Simulation summary

compound	symmetry	case	functional	result	lab value
Ca₂H₆LiTc	#225	substitutional Mo on the Tc site, on 1 of 4 sublattice sites	TPSSh	calculated largest energy gap near the Fermi level 1.716 eV; calculated occupied-unoccupied gap 0.000 eV; total magnetization of the cell 1 μ_B; largest on-site spin moment 0.752 μ_B	-
tetragonal yttrium niobate	#88	substitutional Bi on the Nb site, on 1 of 8 sublattice sites	GW (G0W0 from PBEsol)	calculated largest energy gap near the Fermi level 3.583 eV; calculated occupied-unoccupied gap 3.583 eV	undoped YNbO4 (C2/c): optical gap = 4.3 eV (luminescence excitation spectrum)